Calculated properties

Q: What does DFT (r2SCAN) give for monoclinic ordered In₀.₆₂₅Al₀.₂₅Ga₀.₁₂₅S (space group C2)?
A: The avg. 1NN shell distance (S site) is 2.479 Å.

Q: What does PBE+D3(BJ) give for monoclinic Ga4 Ge1 S8 (space group C2/m)?
A: The avg. 1NN shell distance (S site) is 2.380 Å.